DFT results

Calculations on the reaction RhCp(CO)2* → Rh(cyclo[CCHCHCHCH])(CO)2* + H* on Rh(111) with harmonic transition-state theory on optB88-vdW//rev-vdW-DF2 (remark: the same calculation in rev-vdW-DF2 missed its lab check on barriers; a ligand is bound by another atom than usual; it probably has a faster way to split) yield a log10 of the backward rate constant in s⁻¹ (300 °C, per site at unit coverages) of 1.6.

Calculations on NH₃(ads) → NH₂(ads) + H(ads) on Ru(0001) at a NH precoverage of 5.9 nm⁻² (cell cross-section 1.02 nm^2) with harmonic transition-state theory on RPBE//rev-vdW-DF2 (remark: the layer rearranges into a lower form than its reference) yield a log10 of the backward rate constant in s⁻¹ (300 °C, per site at unit coverages) of 2.4.

Calculations on the reaction Al(hfac)(CH3)* → Al(CH3)* + hfac* on Al-terminated θ-CuAl2(001) (hfac: hexafluoroacetylacetonate) with harmonic transition-state theory on rev-vdW-DF2 (remark: this method missed its lab check on barriers; the surface itself rearranges; the saddle has no imaginary mode on a rigid slab; the barrier may be too low, as DFT didn't follow the whole path) yield a log10 of the backward rate constant in s⁻¹ (300 °C, per site at unit coverages) of 3.3.

Calculations on Ta(C₂H₅)F₄(a) + H(a) → TaF₄(a) + C₂H₆(a) on Al₃Ta(110) (Al-terminated) with harmonic transition-state theory on RPBE//rev-vdW-DF2 yield a log10 of the backward rate constant in s⁻¹ (300 °C, per site at unit coverages) of 0.2.

With harmonic transition-state theory on r2SCAN+rVV10//rev-vdW-DF2, we obtain for Al(CH₃CH(CH₂)CH₃)3Cl* + TiCl₃* → Al(CH₃CH(CH₂)CH₃)2Cl* + Ti(CH₃CH(CH₂)CH₃)Cl₃* on the Al-terminated Al₃Ti(110) surface (remark: the same calculation in rev-vdW-DF2 missed its lab check on barriers; only an estimate, as no saddle converged) a log10 of the backward rate constant in s⁻¹ (300 °C, per site at unit coverages) of 0.1.

With harmonic transition-state theory on RPBE//rev-vdW-DF2, we obtain for SiI₃N(CH₃)₂(a) → SiI₂N(CH₃)₂(a) + I(a) on the Si-terminated (110) face of Mo₃Si (remark: DFT didn't follow the whole path) a log10 of the backward rate constant in s⁻¹ (300 °C, per site at unit coverages) of -4.4 and a log10 of the reaction probability per collision from the gas (300 °C) of -10.1.

Calculations on I loss from SiHI₃* to give SiHI₂* and I* on Si-terminated C49-TiSi₂(021) (a axis shortest, b axis longest) with harmonic transition-state theory on RPBE//rev-vdW-DF2 (remark: the surface itself rearranges; the saddle is mainly another motion than the bond's breaking) yield a log10 of the backward rate constant in s⁻¹ (300 °C, per site at unit coverages) of 2.8.

With harmonic transition-state theory on r2SCAN+rVV10//rev-vdW-DF2, we obtain for the reaction MoO2I2* → MoO2I* + I* on Mo(110) precovered with 10.7 O per nm² (1.12 nm² cell) (remark: the same calculation in rev-vdW-DF2 missed its lab check on clean surfaces' barriers; the layer rearranges into a higher form than its reference, and a lower one may exist; the layer has a lower arrangement that the search missed; the barrier may be far too high, as the path may not begin at the reactant's lowest pose; no saddle was found on the path) a log10 of the backward rate constant in s⁻¹ (300 °C, per site at unit coverages) of 3.5.